{"compound": "electron-impact fragmentation of VBr4 gas into the cation VBr3⁺ and the atomic anion Br⁻", "method": "r²SCAN-D4//ωB97X-D3(BJ)", "remark": "not checked against measurements", "0 K thermochemical limit for the reaction [eV]": 8.06}
{"compound": "CH2CHC_ads → CHCHC_ads + H_ads on aluminum-terminated Al3Ti(110)", "method": "RPBE//rev-vdW-DF2", "remark": "not checked against measurements", "ΔEr (each adsorbed species calculated separately) [eV]": 0.41}